Simulation summary

| Formula | Symmetry | Case | Theory | Calculated E_gap (HOMO-LUMO) [eV] |
|---|---|---|---|---|
| La2BiSbTe2 | P-4m2 | substitutional lead on the bismuth site, site fraction 1/4 | HSE06 | 0.000 |
| BaInVF6 | P3m1 | neutral vacant fluorine site (site 1 of 2), supercell of 27 atoms | PBEsol+U | 0.102 |